DFT results

We ran r²SCAN on Br_S-doped cubic ZnS (F-43m) at 3.12% S-site occupancy (8.0×10^20 cm^-3) (non-SOC calculation, ordered array of neutral impurities, host at its undoped r2SCAN lattice constants) (remark: the same calculation in HSE06 missed its lab check) and found that its calculated band-gap change ΔEg for jellium electron doping of the pure host to the same carrier concentration is -0.018 eV. We ran r²SCAN on H-doped Zn₂SnO₄ (P₄₁₂₂), 3.12% H_O, 1.5×10²¹ cm⁻³ (periodic array of neutral dopants, site beside 3 Zn and 1 Sn, at the undoped r2SCAN lattice, site symmetry 1, no SOC) (remark: the same calculation in HSE06 missed its lab check) and found that its calculated band-gap change ΔEg for jellium electron doping of the pure host to the same carrier concentration is -0.021 eV, its optical bandgap increase of the undoped host with as many excess electrons in a homogeneous neutralizing background is 1.362 eV, its optical mass of the pristine host at the same free-electron density with compensating jellium is 0.469 m_e and its Drude plasma frequency of the pristine host with the same electron concentration and a uniform compensating background is 2.13 eV. When BAs (F-43m) with S on 3.12% of the As sites (1.1×10²¹ cm⁻³) (periodic array of neutral dopants, at the undoped r2SCAN lattice, no spin-orbit coupling) is calculated with r²SCAN (remark: the same calculation in HSE06 missed its lab check), the calculated band-gap change ΔEg for jellium electron doping of the pure host to the same carrier concentration is -0.010 eV, the optical mass of the pristine host at the same free-electron density with compensating jellium is 0.372 m_e and the Drude plasma frequency of the pristine host with the same electron concentration and a uniform compensating background is 2.06 eV. When Si_Zn-doped MgZnO₂ (Pmc2_1, 3.12% of Zn sites, 6.6×10^20 cm^-3) (chemically ordered alloy, periodic neutral impurities, r2SCAN lattice of the undoped host, spin-orbit coupling neglected) is calculated with r²SCAN (remark: the same calculation in HSE06 missed its lab check), the calculated band-gap change ΔEg for jellium electron doping of the pure host to the same carrier concentration is -0.030 eV, the optical bandgap increase of the undoped host with as many excess electrons in a homogeneous neutralizing background is 1.085 eV, the optical mass of the pristine host at the same free-electron density with compensating jellium is 0.504 m_e and the Drude plasma frequency of the pristine host with the same electron concentration and a uniform compensating background is 1.90 eV. We ran r²SCAN on C-doped AlAs (F-43m, 3.4×10²⁰ cm⁻³, 1.56% of As sites substituted) (non-SOC calculation, ordered array of neutral impurities, host at its undoped r2SCAN lattice constants) (remark: the same calculation in HSE06 missed its lab check) and found that its calculated band gap change of the undoped host at the same hole concentration in a jellium background is 0.012 eV, its Drude effective mass of the pure host with as many valence-band holes on a homogeneous negative background is 0.540 m_e and its unscreened intraband plasma energy ħω_p of the undoped host cell charged with an equal number of holes in jellium is 0.934 eV. When Ti-doped ZnO (P63mc, 1.39% of Zn sites substituted, 5.9×10²⁰ cm⁻³) (non-SOC calculation, ordered array of neutral impurities, host at its undoped r2SCAN lattice constants) is calculated with TASK on r²SCAN geometries (remark: the same calculation in HSE06 missed its lab check), the calculated band-gap change ΔEg for jellium electron doping of the pure host to the same carrier concentration is -0.061 eV, the optical bandgap increase of the undoped host with as many excess electrons in a homogeneous neutralizing background is 1.230 eV, the optical mass of the pristine host at the same free-electron density with compensating jellium is 0.458 m_e and the Drude plasma frequency of the pristine host with the same electron concentration and a uniform compensating background is 1.88 eV. We ran HSE06 on r²SCAN geometries on Cl-doped CdTe (F-43m, 4.5×10²⁰ cm⁻³, 3.12% of Te sites substituted) (neutral dopants in a periodic supercell, lattice constants fixed at the undoped r2SCAN+rVV10 values, without SOC) (remark: this method missed its lab check) and found that its calculated band-gap change ΔEg for jellium electron doping of the pure host to the same carrier concentration is -0.048 eV. We ran HSE06 on r²SCAN geometries on MgZnO₂ (Pmc2₁) with 6.25% Ce substitution for Mg (1.3×10²¹ cm⁻³) (chemically ordered alloy, periodic neutral impurities, r2SCAN lattice of the undoped host, spin-orbit coupling neglected) (remark: this method missed its lab check) and found that its calculated band-gap change ΔEg for jellium electron doping of the pure host to the same carrier concentration is -0.164 eV, its optical bandgap increase of the undoped host with as many excess electrons in a homogeneous neutralizing background is 0.994 eV, its optical mass of the pristine host at the same free-electron density with compensating jellium is 0.473 m_e and its Drude plasma frequency of the pristine host with the same electron concentration and a uniform compensating background is 1.96 eV. When cubic BN (F-43m) with O on 6.25% of the N sites (5.3×10²¹ cm⁻³) (periodic array of neutral dopants, at the undoped r2SCAN lattice, no spin-orbit coupling) is calculated with HSE06 on r²SCAN geometries (remark: this method missed its lab check), the calculated band-gap change ΔEg for jellium electron doping of the pure host to the same carrier concentration is -0.188 eV, the optical mass of the pristine host at the same free-electron density with compensating jellium is 0.452 m_e and the Drude plasma frequency of the pristine host with the same electron concentration and a uniform compensating background is 4.03 eV. When MgZnO₂ (Pmc2₁) with 12.5% In substitution for Zn (2.6×10²¹ cm⁻³) (chemically ordered alloy, periodic neutral impurities, r2SCAN lattice of the undoped host, spin-orbit coupling neglected) is calculated with r²SCAN (remark: the same calculation in HSE06 missed its lab check), the calculated band-gap change ΔEg for jellium electron doping of the pure host to the same carrier concentration is -0.062 eV, the optical bandgap increase of the undoped host with as many excess electrons in a homogeneous neutralizing background is 1.539 eV, the optical mass of the pristine host at the same free-electron density with compensating jellium is 0.599 m_e and the Drude plasma frequency of the pristine host with the same electron concentration and a uniform compensating background is 2.47 eV. We ran TASK on r²SCAN geometries on AlSb (F-43m) with a substitutional carbon concentration of 1.1×10²¹ cm⁻³ (6.25% of the antimony sublattice) (neutral dopants in a periodic supercell, lattice constants fixed at the undoped r2SCAN+rVV10 values, without SOC) (remark: the same calculation in HSE06 missed its lab check) and found that its calculated band gap change of the undoped host at the same hole concentration in a jellium background is 0.039 eV, its Drude effective mass of the pure host with as many valence-band holes on a homogeneous negative background is 0.437 m_e and its unscreened intraband plasma energy ħω_p of the undoped host cell charged with an equal number of holes in jellium is 1.84 eV.